| formula | system | method | remark | ground-state QTAIM charge of C [e] | atoms-in-molecules (AIM) charge on C with the core vacancy present and its charge counted [e] | change in adsorbate Bader electron population from the ground state to the core-hole state (overestimates electron transfer) |
|---|---|---|---|---|---|---|
| SiO2(101) (α-cristobalite, single SiOH: 4.9 nm⁻²) | C atom (in C7H19HfN2O; bonded to 3 H and N; 3.9 Å above the adsorbate-free surface's top heavy atom) of the adsorbed product of the step O-Hf(NEtMe)3* + MeOH → O-Hf(NEtMe)2(OMe)* + HNEtMe (earlier: Hf(NEtMe)4 binds at O-H and loses NEtMe as HNEtMe), adsorption density 0.61 nm⁻² | r2SCAN on r2SCAN+rVV10 geometries | the product may have lower forms | 0.41 | -0.74 | 0.09 |